Calculated properties

With r2SCAN meta-GGA, we obtain for RaAg2S2 (#141) a bulk modulus of 36 GPa. With DFT-LDA, we obtain for Hf2S3 (C2/m) a bulk modulus of 97 GPa.